* Cu2NiSb in Fm-3m: DFT-PBEsol volume 13.7 Å³/atom
* Cu5Sn2Te7 in C2, [001] axis strained uniaxially by -2%: PET-OMat-S (machine-learned potential) volume 28.6 Å³/atom
* Si2CSn in Pmm2, at 12 GPa: PET-OMAD-S (machine-learned potential) volume 15.8 Å³/atom
* MgSiAs2O8 in Amm2, +1% uniaxial strain along [010]: DFT (r2SCAN) volume 11.2 Å³/atom
* PdAu in Imma: DFT (r2SCAN) volume 16.2 Å³/atom
* Nb3Mo3PtAl in R3, +1% uniaxial strain along [0001]: PET-OMAD-S (machine-learned potential) volume 16.0 Å³/atom
* PtPdGe2 in Pmc21: DFT-PBEsol volume 16.0 Å³/atom
* AuCl2Cu in R3m, under 1.5 GPa pressure: PET-OMat-S (machine-learned potential) volume 21.0 Å³/atom